Computed values

At the r²SCANh level, RbLuW2O8 (space group Pbcn) shows a computed band-gap energy of 5.57 eV.

According to r2SCAN, MoAl5 (space group P6322) has a computed band-gap energy of 0.00 eV.

According to HSE06, cryolite-type Na3AlH6 has a computed band-gap energy of 4.00 eV.

According to DD-RSH-CAM with spin-orbit coupling, BaSrPI (space group P21/m) has a computed band-gap energy of 2.65 eV.